First-principles data

Q: What does r2SCAN+rVV10 give for C8H8O4Zn (P-1, no. 2)?
A: The shear modulus is 9.7 GPa, the modulus of elasticity is 24.5 GPa, the ν is 0.27, the D_calc is 1.98 g/cm3, the bulk modulus −V(∂P/∂V) is 15.7 GPa and the universal anisotropy index A^U is 1.9.

Q: What does r2SCAN+U give for Li4FeVTe2O12 (P1, no. 1)?
A: The energy above the hull (EAH) is 47 meV/atom, the D_calc is 4.92 g/cm3 and the ΔH_f (incl. SOC) is -1.815 eV per atom.

Q: What does r2SCAN+rVV10 give for TlInI2 (Amm2, no. 38)?
A: The dE_g/dP is -74.9 meV/GPa, the theoretical ∂E_g/∂(ln V) is 1.42 eV, the theoretical a_V (lowest direct gap) is 1.45 eV and the bulk modulus −V(∂P/∂V) is 18.9 GPa.

Q: What does r2SCAN+U give for Na2GaCrF8 (Cmmm, no. 65)?
A: The minimum gallium–fluorine bond distance d_min is 1.82 angstrom, the minimum chromium–fluorine bond distance d_min is 1.86 angstrom and the minimum sodium–fluorine bond distance d_min is 2.19 angstrom.

Task: estimate the r2SCAN meta-GGA result for Sr4Th3PuN8 (R-3m, no. 166).
Answer: mean atoms-in-molecules (AIM) basin volume for Sr 17.9 Å3, mean atoms-in-molecules (AIM) basin volume for Th 19.2 Å3, mean atoms-in-molecules (AIM) basin volume for Pu 17.9 Å3 and mean atoms-in-molecules (AIM) basin volume for N 17.4 Å3

Q: What does HSE06 hybrid DFT give for Ba2AcUO6 (P2_1/c, no. 14)?
A: The max. abs. magnetic moment per U atom (within atomic spheres) is 0.89 Bohr magnetons.

Task: estimate the r2SCAN+rVV10 result for RbLiThS3 (Cmcm, no. 63).
Answer: energy above the hull (EAH) 0.0 meV/atom, atomisation energy per atom 4.96 eV per atom, D_calc 4.40 g/cm3 and ΔH_f (incl. SOC) -1.950 eV per atom

Task: estimate the r2SCAN+rVV10 result for K2Y2ZrSe6 (C2/m).
Answer: K 3p orbital occupancy per atom 6.0, potassium 3p band centre (filled states only, valence band top at zero) -13.34 eV, Y 4d orbital occupancy per atom 1.8, Zr 4d orbital occupancy per atom 2.5, Se 4p orbital occupancy per atom 4.8 and selenium 4p band centre (filled states only, valence band top at zero) -1.81 eV

Task: estimate the r2SCAN meta-GGA result for Pd2Pt8Zn (C2/m, no. 12).
Answer: absolute value of eQV_zz/h at the zinc nucleus 3.23 MHz and highest ν_NQR(Zn) 0.970 MHz

Task: estimate the r2SCAN meta-GGA result for La3PdPt2Sn3 (P-62m, no. 189).
Answer: real part of the dielectric function at 633 nm -2.5 and optical dielectric constant (imaginary part, 633 nm) 21

Task: estimate the r2SCAN+rVV10 result for RbNaPuS3 (P21/m).
Answer: absolute value of eQV_zz/h at the sodium nucleus 2.05 MHz and highest ν_NQR(Na) 1.04 MHz

Task: estimate the r2SCAN meta-GGA result for SrZnIn2Sn (I4mm, no. 107).
Answer: density of states at the Fermi energy including spin-orbit interaction 0.21 per eV per atom

Q: What does r2SCAN + SOC give for Fe3ZnAl4 (P4/mmm, no. 123)?
A: The μ₀M_spin is 0.32 T.

Q: What does r2SCAN meta-GGA give for RbNaPbO3 (C2/c, no. 15)?
A: The atomic volume is 17 Å3/atom.

Q: What does r2SCAN meta-GGA give for K3Lu(PO4)2 (P2_1/m, no. 11)?
A: The K 3p orbital occupancy per atom is 6.0, the potassium 3p band centre (filled states only, valence band top at zero) is -11.44 eV, the Lu 5d orbital occupancy per atom is 1.2, the lutetium 5d band centre (filled states only, valence band top at zero) is -3.58 eV, the Lu 4f orbital occupancy per atom is 14 and the lutetium 4f band centre (filled states only, valence band top at zero) is -1.75 eV.

Task: estimate the r2SCAN meta-GGA result for Ba11Os4O24 (I4_1/a, no. 88).
Answer: ΔE to next VB (same spin) 0.00 eV